First-principles data

- Ag12GaSn3 (space group P4/mmm), neutral Ag vacancy (site 1 of 5), 32-atom cell, from the pure elements: PET-OMAD-S (machine-learned potential) formation energy E_f 0.69 eV
- Mg14YMn (space group P-6m2), neutral Mg-site vacancy (next to 10 Mg and 2 Y), 32-site supercell, all Δμ = 0 relative to the elemental phases: DFT (r2SCAN) (remark: doubtful: it includes the strain energy of another functional's geometry) formation energy E_f 0.85 eV